DFT results

two-atom system of uncharged V and Ge in free space, spin-polarized (unrestricted), lowest state found; scalar-relativistic LDA (remark: unlike r2SCAN's); N↑ − N↓ at 2.2 Å separation 5
gas-phase reaction Si(CH2Ph)(NMe2)3 → Si(NMe2)3 + CH2Ph; PBE0-D3(BJ); d$_{reactant}$(Si-C), leaving ligand 1.892 Å; sum of Wiberg-Mayer bond orders to the leaving ligand 0.77; relaxed force constant of the bond that breaks 253 N/m; Bader charge of the leaving ligand in the reactant -0.72 e; vertical bond dissociation energy, electronic energy only 395 kJ mol⁻¹
periodic bulk crystal of LaF$_3$ in P-3c1, etch reaction LaF3(s) + 3 Hhfac(g) → La(hfac)3(g) + 3 HF(g); RPBE//r2SCAN+rVV10 (remark: only r2SCAN+rVV10 has a lab check's verdict); overall reaction energy per removed atom 1.87 eV
TiSi$_2$(001) (Strukturbericht C54, clean surface), Ru atom (bonded to 4 O, and to Si of the surface) of intact adsorbed RuO4, coverage = 0.64/nm2; PBEsol ΔSCF on r2SCAN+rVV10 geometries (remark: its lab check passed, but had no case like this; the thin slab distorts; the surface is metastable, as it has a lower form; partly dissociated, with a bond stretched by over 18%; its calibration, in a metal, may not carry over; at best metastable, as a reacted form is lower; a bond of the surface opens; less sure for a transition metal in a compound); BE(Ru 3d5/2) relative to the Fermi edge with single-line experimental calibration 279.79 eV
a rearranged form of amorphous SiO2 with free OH, after adsorbing 2.8 HCl per nm², 1.45 nm² cell; r2SCAN+rVV10 (remark: a rebuilt layer, which a real surface needn't reach; from a provisional projection; one patch of a glass that a learned potential made); pre-modification mean ICOHP of the back bonds to O that survive, at surface Si that becomes bonded to 1 added Cl -8.72 eV; bond-averaged ICOHP for intact back bonds from surface Si with 1 added Cl to neighboring O, after modification -8.75 eV
clean TiN(100), reaction Ru(EtCp)(dmpd) → Ru(EtCp)* + dmpd* (Ru(EtCp)(dmpd) = (2,4-dimethylpentadienyl)(ethylcyclopentadienyl)ruthenium) at a full inhibitor layer of butylphosphonic acid (bound by BuPO3H2 → PC4H10O3* + ½ H2; 5.6 per nm²), surface cell area 1.78 nm²; optB88-vdW//r2SCAN+rVV10 (remark: not checked against measurements; a structure isn't fully relaxed; a surface atom is drawn up, over an unknown barrier; from a constrained structure, not a true saddle; its electronic state is in doubt); transition-state energy relative to the separated reactants 10.34 eV; activation energy from the adsorbed state 10.95 eV; change in transition-state energy on inhibition, inhibited minus uninhibited, most favourable site on each surface 10.35 eV
thermal ALD of Ru on Ru(0001) from Ru(MeCp)2, then N2H4, doses: 10 Pa for 2 s then 100 Pa for 10 s, with 5 s purges; a mean-field microkinetic model on r2SCAN+rVV10//rev-vdW-DF2 (worse than guessing on published processes) (remark: this model missed its lab check; the model has no sink for the precursor's carbon, so any that stays limits growth; no growth of Ru, with solid C favoured; that may be false, as this functional puts deposition too far uphill); net Ru GPC at 100 °C 0.00 atoms/nm²; net Ru GPC at 200 °C 0.00 atoms/nm²; net Ru GPC at 300 °C 0.00 atoms/nm²
Ir(acac)3/purge/Al(CH$_3$)$_2$Cl/purge/H$_2$/purge sequence for thermal ALD of IrAl on Al/Ir-terminated IrAl(110), doses: 10 Pa for 2 s then 100 Pa for 10 s then 100 Pa for 10 s, with 5 s purges, acac: acetylacetonate; a mean-field microkinetic model on r2SCAN+rVV10//rev-vdW-DF2 (worse than guessing on published processes) (remark: this model missed its lab check; the model has no sink for the precursor's carbon, so any that stays limits growth; some by-products' volatility is assumed; saturation is unsure, as dense layers rebuild the surface; no growth of IrAl, with solid Al2O3 favoured; that may be false, as this functional puts deposition too far uphill; not yet steady); net Al GPC at 200 °C 0.012 atoms/nm²; net Ir GPC at 200 °C 0.00 atoms/nm²
amorphous In-Ga-Zn-O (In:Ga:Zn = 3:1:2), Zn atom (bonded to 4 O; 3.72 Å from the defect) at an O vacancy (charge 0; the missing O was bonded to 1 In, 1 Ga and 2 Zn; nearest metals Ga at 1.8 Å, Zn at 1.9 Å, Zn at 2.4 Å, In at 2.5 Å and In at 3.4 Å); r2SCAN (remark: such values missed their lab check; a learned potential made the glass); QCC C_Q for Zn-67 -27.8 MHz; η (EFG) 0.68
Cl interstitial defect in a low-density amorphous InGaZnO$_4$ network (4.75 g cm⁻³), site that at charge -1 holds Cl as chloride bridging one Zn cation at 2.28 Å and two In cations at 2.83 and 2.98 Å, Fermi energy at the conduction band bottom, half of one Cl$_2$ molecule as reference; HSE06 (relaxed in HSE06) (remark: a learned potential made the glass; not checked against measurements; one site in one model); formation energy in charge state -1 -1.95 eV
wurtzite GaN in P63mc, interstitial W, net spin 0 μB at charge +4 and 1 μB at charge +3, in a metastable form at charge +4; HSE06; trap level E$_t$ − E$_v$ (+4/+3) 0.88 eV; trap depth E$_c$ − E$_t$ (+4/+3) 2.33 eV
amorphous Ga2O3, mean spectrum of 32 random O atoms, defect-free, 1 eV broadening, energy scale calibrated to ZnO's measured peak; r2SCAN with a full core hole (remark: not checked against measurements; a learned potential made the glass); oxygen K-edge photoabsorption cross section at peak 1 of 2 1.14 Mb; O K-edge XAS peak cross-section (peak 2 of 2) 0.83 Mb
aq. Cl$_2$ oxidation of Ga(OH)$_2$(H$_2$O)-PH$_2$ (Ga-P bond, GaP cluster model), with 3 extra water molecules treated explicitly, 1 mol L⁻¹ etchant, oxidation via a multistep mechanism; LC-ωPBE-D3(BJ)/SMD//B3LYP-D4 (remark: this method missed its lab check; in ωB97M-V/SMD it lies below a neighboring minimum, so is no barrier from that side; the vibrations don't confirm a saddle; includes the metal's uptake of water; the metal may hold too few waters); Gibbs energy of the third transition state relative to the separated reactants (Ga-Cl forms and P-Cl breaks, 25 °C) -243.1 kJ/mol
clean NiAl(110), Cl atom (bonded to Al and Ni of the surface) of reacted SiMe2Cl2 (split into C2H6ClSi (on Al and Ni) and Cl (on Al and Ni)), coverage = 1.08/nm2; PBEsol ΔSCF on r2SCAN+rVV10 geometries (remark: its lab check passed, but had no case like this; other products may be lower); BE(Cl 2p3/2) relative to the Fermi edge with single-line experimental calibration 198.62 eV
In3AlAs4 in P-43m, B on As's site, an ordered alloy; r2SCAN+rVV10 with HSE06 band edges; ZPL position for electron capture by a center of charge -1 0.55 eV; relaxation energy for electron capture in charge state -1 0.19 eV; avg. phonon energy (e⁻ capture at q = -1) 31 meV; HR factor S, lower limit (e⁻ capture, charge state -1) 5.9; classical ΔE$_b$ for nonradiative electron capture at charge -1 0.18 eV; emission linewidth at 300 K for electron capture by the -1 charge state 0.24 eV
N at the coincidence interface of Cu(111) with Ta-terminated WC-type TaN(0001), one solute atom per 0.66 nm², matched at 4:3 surface cells, rotated by 30°, TaN strained by -0.6% and -0.6%; r2SCAN (remark: not checked against measurements; an idealized interface, with no sites tried inside the TaN; the host has moments that may be an artifact; the conductor would break within itself first); free surface segregation energy, bulk Cu interstitial site → Cu fracture surface (negative when surface-bound) -0.67 eV
gas-phase dissociative ionization e⁻ + Zn(OH)(Me-amd) → Zn(Me-amd)⁺ + OH + 2 e⁻, Me-amd: N,N'-dimethylacetamidinato; ωB97M-V//ωB97X-D3(BJ) (remark: not checked against measurements); thermochemical threshold E$_{th}$(0 K) 10.79 eV
the gas-phase dissociative electron attachment e⁻ + VO(NH2) → VO⁻ + NH2; r2SCAN-D4//ωB97X-D3(BJ) (remark: not checked against measurements); thermochemical threshold E$_{th}$(0 K) 2.32 eV
bare Co(0001), C atom (in C6H6N; bonded to H and 2 C, and to 2 Co of the surface) of the adsorbed product of the step aniline → NHPh* + H* (aniline dissociates at a bond to H), coverage 1.19 per nm²; PBEsol ΔSCF on r2SCAN+rVV10 geometries (remark: its lab check passed, but had no case like this; the product may have lower forms); BE(C 1s) relative to the Fermi edge with single-line experimental calibration 284.73 eV
Bi(NMe2)3 adsorbed on hydroxylated α-Al2O3(0001), with 15.3 bridging OH per nm², undissociated, 0.73 molecules/nm²; r2SCAN+rVV10 (remark: not checked against measurements); energy of adsorption, negative when adsorption is favorable -1.21 eV
isolated slab with 6 metal-atom layers built from bulk P21/c ZrO$_2$ in the (010) orientation, with 1 adsorbed HCl per face in a 27 Å² surface unit cell; r2SCAN+rVV10 (remark: not checked against measurements); eff. coordination no., cation layer 1 from the surface, avg. of both faces 6.1; eff. coordination no., cation layer 2 from the surface, avg. of both faces 6.6; eff. coordination no., cation layer 3 from the surface, avg. of both faces 6.7
a-Ta$_2$O$_5$ with an OH site density of 4.7 sites/nm², HfCl4 adsorbed on a full inhibitor layer of aniline (bound by aniline + OH* → C6H6N* + H2O; 3.9 per nm²), surface cell area 1.27 nm²; r2SCAN+rVV10 (remark: not checked against measurements; one patch of a glass that a learned potential made; the slab has a lower form); molecular E$_{ads}$, negative for exothermic adsorption -0.62 eV
a shorted capacitor of wurtzite AlN (0001) between W(110) electrodes, 10 cation planes thick, bcc W strained to fit the film, abrupt single-domain model; LDA on r2SCAN+rVV10 geometries (remark: the same calculation in r2SCAN+rVV10 missed its lab check; includes any change in the interface's bonding); switching-induced shift of the electron injection barrier (P away from minus toward the electrode) -0.81 eV
amorphous In-Ga-Zn-O (In:Ga:Zn = 1:1:2), O atom (neighbours Zn at 1.92 Å (which has 4 O), Zn at 2.01 Å (3 O), Zn at 2.07 Å (4 O), Zn at 2.13 Å (4 O); 2.49 Å from the defect) at an O vacancy (charge 0; the missing O was bonded to 1 In and 3 Zn; nearest metals In at 1.6 Å, Zn at 1.8 Å, Zn at 2.3 Å, Zn at 2.4 Å and Ga at 3.6 Å); HSE06 ΔSCF on r2SCAN geometries (remark: not checked against measurements; a learned potential made the glass); O 1s core-level binding energy shift relative to the O average in the defect-free film 0.46 eV
ZrN (zirconium mononitride) in #225, free-standing 0.23 nm thick (100) film, 1 monolayer, 300 K, transport along [011]; PBEsol on rescaled r2SCAN geometries (remark: not checked against measurements; a slightly lower magnetic state may exist); ballistic conductance per unit width for a Fermi level shift of -0.2 eV 3.53 G₀/nm; ballistic conductance per unit width for a Fermi level shift of -0.1 eV 4.11 G₀/nm; ballistic conductance per unit width for a Fermi level shift of +0.1 eV 5.02 G₀/nm; ballistic conductance per unit width for a Fermi level shift of +0.2 eV 5.43 G₀/nm
a-InGaO (In:Ga = 1:1), O atom (bonded to 1 In and 2 Ga; 2.96 Å from the defect) at an O vacancy (charge +2; the missing O was bonded to 2 In and 1 Ga; nearest metals In at 2.2 Å, In at 2.2 Å, Ga at 2.3 Å, Ga at 3.5 Å and Ga at 3.5 Å); r2SCAN (remark: such values missed their lab check; a learned potential made the glass); ¹⁷O quadrupole coupling C_Q (eQV_zz/h) 6.15 MHz; η (EFG) 0.57
amorphous In-Ga-Zn-O (In:Ga:Zn = 1:1:4), Ga atom (bonded to 5 O; 3.16 Å from the defect) at interstitial H (charge +1; as a hydroxyl; nearest metals Zn at 2.3 Å, Zn at 2.4 Å, Zn at 2.4 Å, In at 2.5 Å and Zn at 2.6 Å); HSE06 on r2SCAN geometries (remark: such values missed their lab check; a learned potential made the glass; includes a lasting rearrangement of the glass; the sign means little, as η is near 1); ⁷¹Ga C_Q -18.1 MHz
Al(CH$_3$)$_3$(a) + MoF$_6$(a) → Al(CH$_3$)$_3$F(a) + MoF$_5$(a) on a Mo(110) surface; RPBE//rev-vdW-DF2 (remark: an adsorbed state has a lower form, perhaps behind a barrier; only an estimate, as no saddle converged; the top lies below the separated reactants or products); barrier height from the separately adsorbed reactants -0.01 eV
Ga substituting for Zn at the 180° domain wall on (21$\bar{3}$0) in wurtzite ZnO, stepped IDB* (a kink each 2½ cells), propagating through movement of those kinks, net defect charge +1, one defect in each 89 Å² of wall; PBEsol on r2SCAN+rVV10 geometries (remark: not checked against measurements; uncorrected for its images' field, which can attract the wall); defect binding energy at the domain wall, where positive values favour binding 0.081 eV; magnitude of the defect energy difference between the two domains 0.001 eV
isolated slab with 6 metal-atom layers built from bulk P21/c HfO$_2$ in the (100) orientation, with 3 adsorbed H$_2$O per face in a 27 Å² surface unit cell; r2SCAN on r2SCAN+rVV10 geometries (remark: the same calculation in r2SCAN+rVV10 missed its lab check); γ$_{surf}$ (mean of both faces, relative to the crystal and free H2O at 0 K) -0.42 J/m^2; ΔE per adsorbed H$_2$O with respect to the clean film (negative when adsorption is favored) -1.352 eV
gas-phase dissociative ionization e⁻ + CoCp(N2) → Co(N2)⁺ + Cp + 2 e⁻; PBE0-D3(BJ)//ωB97X-D3(BJ) (remark: not checked against measurements); thermochemical threshold E$_{th}$(0 K) 10.42 eV
the aqueous cleavage of the Si-O bond of SiF3-OSiH3 (a cluster model of SiO2) by water (helped by F⁻), 3 further explicit waters, etchant at 1 mol/L, associative path; ωB97M-V/SMD//B3LYP-D4 (remark: this method missed its lab check); electronic energy of the fourth transition state relative to the separated reactants (Si-F breaks and H transfer) -51.4 kJ/mol; electronic energy change from the separate reactants to the fourth intermediate (adduct) -83.9 kJ mol⁻¹; electronic energy of the fifth transition state relative to the separated reactants (3 H transfers) -36.9 kJ/mol; electronic energy change from the separated reactants to the fifth intermediate (an adduct) -41.0 kJ mol⁻¹; electronic energy of the sixth transition state relative to the separated reactants (Si-O breaks) -35.3 kJ/mol; electronic energy of the product complex relative to the isolated reactants -73.9 kJ mol⁻¹